* hafnium silicide (HfSi2) (#63), unsupported 1.09-nm-thick nanosheet with (001) faces, made, at 300 K, for charge transport in the [1-10] direction in a slab of 6 atomic planes: RPBE on rescaled r2SCAN geometries (remark: not checked against measurements) ballistic conductance normalised to width 4.06 G₀/nm, G_ballistic/A 0.285 ×10¹⁵ S/m², Sharvin conductance per unit area relative to the bulk value 1.14, σ/σ_bulk in the constant relaxation time approximation with τ = τ_bulk 1.35
* platinum silicide (PtSi) (#62), cleavage along the (001) plane, MnP structure, setting with c > a > b, interlayer spacing 0.98 Å at the cut, Si termination on both surfaces: RPBE on rescaled r2SCAN geometries (remark: not checked against measurements; in r2SCAN the structure is unstable, or nearly so, even before it's strained) relaxed work of separation W_sep in the 1×1 surface cell (both surfaces combined) 2.52 J/m², sum of the unrelaxed surface energies of the two cleavage faces (γ1 + γ2) 2.92 J/m², maximum traction under rigid separation (estimated at the r2SCAN peak-traction opening) 22.9 GPa